TM predicts that Al7P2As3Sb2 (space group R3m, no. 160) (remark: doubtful: it includes the strain energy of another functional's geometry) has a formation energy of -0.3 eV atom⁻¹.
PBEsol+D3(BJ) predicts that epsilon-InSe (space group P-6m2) has a formation energy of -0.5 eV atom⁻¹. In the lab, InSe (phase not stated) shows a formation enthalpy of -28 kcal/mol (298 K).